Compound  Symmetry  Case  Method  Average volume per atom [Å³ per atom]
tetragonal NpNi<sub>2</sub>Ge<sub>2</sub>  P4/mmm, #123  +1% uniaxial strain along [001]  GGA-PBEsol  15.5
triclinic Mo<sub>2</sub>O<sub>2</sub>ICl<sub>7</sub>  P1, #1  +1.5% biaxial strain in the (100) plane  r2SCAN+rVV10  24.7
trigonal SrVAsO<sub>6</sub>  P312, #149  -  PET-MAD-S 1.6 (machine-learned potential)  12.6
tetragonal CaCuZn<sub>2</sub>Se<sub>4</sub>  I-42m, #121  -  r²SCAN  24.9